crystal; space group; case; functional; remark; result
Y2Se3 (yttrium(III) selenide); C2/c; -; PBEsol; -; "speed of sound (shear waves, polycrystal) 2.400 km/s; ΘD (elastic) 262.2 K"
rhombohedral graphite (carbon); R-3m; substitutional sulfur atom, substitution level 1/64; SevenNet-l3i5 (machine-learned potential); doubtful: it includes the strain energy of another functional's geometry; substitution energy 3.1 eV
Ga2PAs; Pmc21; neutral vacancy on the arsenic sublattice (site 1 of 2), 32-site supercell, all Δμ = 0 relative to the elemental phases; N12; doubtful: it includes the strain energy of another functional's geometry; defect formation enthalpy ΔHf 3.2 eV
monoclinic CoBa2Si2O7; -; -; PBEsol+DMFT; -; "maximum long-time d-shell magnetic moment in the paramagnetic phase 2.875 Bohr magnetons; max. d-shell μ_inst 2.897 Bohr magnetons"
BiInCs2I6; R-3; tin on the bismuth site, substitution level 1/4; r2SCAN; -; "unit cell dimension a 8.871 Å; unit-cell parameter c 21.44 Å; average distance from the impurity site to the 6 nearest atoms 3.075 Å; atomic volume change ΔΩ/Ω0 -2.276 %"
La4CaN4; I4/m; (001)-oriented surface, t_film = 10.5 Å; PBEsol; -; calculated band gap 0.0 eV
Pt6PdSn; P4/mmm; -; r2SCAN; -; "unit cell dimension a 3.994 Å; unit-cell parameter c 7.876 Å"
NiPd3Se8; C2/m; chlorine on the selenium site (site 2 of 3), substitution level 1/24; PET-OMAD-S (machine-learned potential); doubtful: it includes the strain energy of another functional's geometry; substitution energy -0.1 eV
ZnPd2Ba6; P-31m; (11-20)-oriented surface, t_film = 11.8 Å; HSE06; -; density of electronic states g(E) within roughly 0.2 eV on either side of the Fermi level 0.648 states/eV per atom
Cu8SiGe3; I4mm; -; r2SCAN; -; "density of electronic states g(E) within roughly 0.4 eV on either side of the Fermi level 0.319 states/eV per atom; excess enthalpy over a mechanical mixture of P4/nmm Cu2Ge and P4/nmm Cu2Si 3.475 meV atom⁻¹"
Ni3Mn; R-3m; (0001)-oriented surface, t_film = 10.1 Å; r2SCAN; -; "density of electronic states g(E) within roughly 0.2 eV on either side of the Fermi level 0.700 states/eV per atom; spin polarization near EF -45.91 %; largest local magnetic moment (spin contribution) 3.896 Bohr magnetons"
Mo6Nb5Ta; C2/m; titanium on the niobium site (site 3 of 3), substitution level 1/10; SevenNet-l3i5 (machine-learned potential); -; substitution energy -0.3 eV
K2AsHF6; P1; neutral vacancy on the fluorine sublattice (site 4 of 6), supercell size: 30 atoms; HSE06; -; "mean outward displacement of first-shell atoms from the defect site -0.548 Å; maximum atomic displacement in the host lattice 1.012 Å"
ZnPdNbTi; P4mm; (110)-oriented surface, t_film = 5.9 Å; PBEsol; -; density of electronic states g(E) within roughly 0.2 eV on either side of the Fermi level 0.969 states/eV per atom
MoTi2Ge2; P4/mbm; (100)-oriented surface, t_film = 13.2 Å; HSE12; -; calculated band gap 0.0 eV
Ta2Al3; -; (100) film, about 9 Å thick, with Ru for the outermost Al; HSE06; -; WF 4.1 eV
Au2GaSn2; Cmc21; Cd substituting for Ga, 1 in 6; MACE-MPA-0 (machine-learned potential); -; substitution energy 0.3 eV
Pt2NiCo; P4/mmm; -; LDA; -; "density of electronic states g(E) within roughly 0.4 eV on either side of the Fermi level 1.406 states/eV per atom; spin polarization near EF -48.61 %; largest local magnetic moment (spin contribution) 1.814 Bohr magnetons; magnetocrystalline anisotropy per atom (positive favours an easy axis over an easy plane) 0.954 meV atom⁻¹; E_MCA/V (easy axis positive) 11.85 MJ/m³; atomic orbital magnetic moment (most magnetic element) 0.115 Bohr magnetons"
Sc2GaAlN4; C2/m; (010) surface, 4.6 Å film; PBEsol; -; ionization energy 3.9 eV
ScSr2SbO6; I4/m; neutral vacancy on the strontium sublattice, supercell size: 30 atoms; HSE06; doubtful: a hybrid seldom loses a moment, so this one has probably kept a false state from its start; "calculated largest spacing between adjacent energy levels near the Fermi level 5.558 eV; calculated gap between the highest occupied and lowest unoccupied levels 0.000 eV; total spin magnetic moment of the cell 0.000 Bohr magnetons; largest local magnetic moment (spin contribution) 0.001 Bohr magnetons"
Mg2Cd2S3Te; Cmmm; neutral S vacancy (next to 4 Cd and 2 Mg), 32-atom cell; PBEsol; -; "mean outward displacement of first-shell atoms from the defect site -0.162 Å; maximum atomic displacement in the host lattice 0.670 Å"
Zr4Co7Ge6; Im-3m; Al substituting for Co (6-fold site), 1 in 14; rMS-RPBEl; doubtful: it includes the strain energy of another functional's geometry; substitution energy 1.8 eV
YTi2Co3; P4/mmm; (110) surface, 8.4 Å film; HSE06; -; density of electronic states g(E) within roughly 0.2 eV on either side of the Fermi level 0.674 states/eV per atom
FeMgF4; C2/c; (001)-oriented surface, t_film = 7.1 Å; r2SCAN; -; largest local magnetic moment (spin contribution) 3.496 Bohr magnetons